{"compound": "Ta4Rh", "space_group": "I4/m", "system": "(110) surface, 10.1 Å film", "method": "HSE12+SOC", "DOS near EF (about ±0.2 eV) [states/eV per atom]": 0.749}
{"compound": "InGa2P3", "space_group": "P3m1, no. 156", "system": "Cd on the Ga site (site 3 of 4), 1 in 12", "method": "r²SCAN", "a [Å]": 3.974, "lattice parameter c [Å]": 19.53, "average of the 4 shortest interatomic distances from the doping site [Å]": 2.532, "relative variation of the volume per atom [%]": 1.216}
{"compound": "Ca2RhGeSn", "space_group": "C2/m", "system": "neutral Rh vacancy, 30-atom cell, from the pure elements", "method": "BLYP", "remark": "doubtful: it includes the strain energy of another functional's geometry", "defect formation enthalpy ΔHf [eV]": 1.80}
{"compound": "UCuPO", "space_group": "P4/nmm, no. 129", "system": "(100) face, 5.6 Å film", "method": "GGA-PBEsol", "average nearest-neighbor distance [Å]": 2.228, "vertical distance between the film's topmost and bottommost nuclei [Å]": 4.309, "shortest nearest-neighbor distance [Å]": 2.126}